Calculated properties

Formula; Symmetry; System; Method; Result; measured
IrYLa₄Sb₂; Pnma, no. 62; NSP calculation; DFT-r2SCAN; "density 7.36 g/cm³; cohesive energy 5.07 eV/atom; states at Fermi level 0.754 per eV per atom"; -
SnSc₂O₅; Cmcm, no. 63; -; DFT-r2SCAN; "density 4.48 g/cm³; energy above competing phases 38 meV/atom; cohesive energy 6.26 eV/atom"; -
Zn₁₅SrGe₁₆As₈P₂₄; P1, no. 1; NSP calculation; r²SCANh; density 4.45 g/cm³; -
Th₂SiI₂; P3̄m1, no. 164; -; vdW-DF3-opt2; "density 7.30 g/cm³; energy above competing phases -74 meV/atom; states at Fermi level 0.41 per eV per atom"; -
PaZrTc2; Fm-3m; -; DFT-r2SCAN; "density 11.39 g/cm³; energy above competing phases 55 meV/atom; cohesive energy 6.49 eV/atom; states at Fermi level 0.69 per eV per atom"; -
Sc₂C₃N₆; R3̄c, no. 167; -; DFT-r2SCAN; "density 2.35 g/cm³; energy above competing phases -66 meV/atom; cohesive energy 6.29 eV/atom"; -
MoAg₂O₄; Fd3̄m, no. 227; -; DFT-r2SCAN; "density 6.20 g/cm³; energy above competing phases -24 meV/atom; cohesive energy 4.54 eV/atom"; density 6.18 g/cm³
PdSi₂₉N₄₀; P1, no. 1; -; DFT-r2SCAN; "density 3.34 g/cm³; energy above competing phases 85 meV/atom; cohesive energy 5.88 eV/atom"; -
Y6O; R-3; -; DFT-r2SCAN; "density 4.67 g/cm³; cohesive energy 4.80 eV/atom; states at Fermi level 0.612 per eV per atom"; -
antiperovskite La3InO; Pm-3m; -; DFT-r2SCAN; "density 6.91 g/cm³; energy above competing phases -64 meV/atom; cohesive energy 5.00 eV/atom; states at Fermi level 0.53 per eV per atom"; -
AlNi₃La₃; Cmcm, no. 63; -; r²SCAN+rVV10; "density 6.96 g/cm³; energy above competing phases 11 meV/atom; cohesive energy 4.81 eV/atom; states at Fermi level 0.80 per eV per atom"; -
Zr₃CSb; Cmcm, no. 63; -; DFT-r2SCAN; "density 7.20 g/cm³; energy above competing phases -39 meV/atom; cohesive energy 6.35 eV/atom; states at Fermi level 0.45 per eV per atom"; -
SnHgCu₂Te₄; I4̄2m, no. 121; -; DFT-r2SCAN; "density 6.56 g/cm³; energy above competing phases 0 meV/atom; cohesive energy 2.76 eV/atom"; density 6.81 g/cm³ (tetragonal, calculated from lattice parameters, X-ray diffraction)
Pb₃BaO₄; P6̄2c, no. 190; -; DFT-r2SCAN; "density 8.13 g/cm³; energy above competing phases -9 meV/atom; cohesive energy 4.41 eV/atom"; -
CdRbGeAs₂; P1̄, no. 2; -; r²SCAN+rVV10; "density 5.12 g/cm³; energy above competing phases -31 meV/atom; cohesive energy 2.87 eV/atom"; -
CuGeAsTe; Pmn2₁, no. 31; -; r²SCAN+rVV10; "density 5.86 g/cm³; energy above competing phases 15 meV/atom; cohesive energy 3.51 eV/atom; states at Fermi level 0.15 per eV per atom"; -
Ag₃SbS₄; I4̄2m, no. 121; -; DFT-r2SCAN; "density 4.91 g/cm³; energy above competing phases 14 meV/atom; cohesive energy 3.05 eV/atom"; -
wurtzite-stannite MgCu₂SiSe₄; -; -; DFT-r2SCAN; "density 4.69 g/cm³; energy above competing phases 13 meV/atom; cohesive energy 3.68 eV/atom"; density 4.676 g/cm³ (orthorhombic, single crystal, calculated from X-ray cell)
Mn₂LaSr₃O₈; Amm2, no. 38; -; DFT-r2SCAN; "density 5.76 g/cm³; energy above competing phases -12 meV/atom; cohesive energy 5.67 eV/atom; states at Fermi level 0.06 per eV per atom"; -
Li₂Cs₂P₂Se₆; C2/m, no. 12; -; DFT-r2SCAN; "density 3.60 g/cm³; energy above competing phases 15 meV/atom; cohesive energy 3.13 eV/atom"; -
TiTaSe4; P2/m; -; r²SCAN+rVV10; "density 6.80 g/cm³; energy above competing phases 2 meV/atom; cohesive energy 5.10 eV/atom; states at Fermi level 0.38 per eV per atom"; -
Rh₂FeU; Fm3̄m, no. 225; -; DFT-r2SCAN; "density 12.52 g/cm³; energy above competing phases 216 meV/atom; cohesive energy 5.55 eV/atom; states at Fermi level 0.96 per eV per atom"; -
W₄TiHf; F4̄3m, no. 216; -; DFT-r2SCAN; "density 15.10 g/cm³; cohesive energy 7.23 eV/atom; states at Fermi level 0.36 per eV per atom"; -
NiTb₂Si; Amm2, no. 38; -; DFT-r2SCAN; "density 7.86 g/cm³; energy above competing phases 45 meV/atom; states at Fermi level 0.61 per eV per atom"; -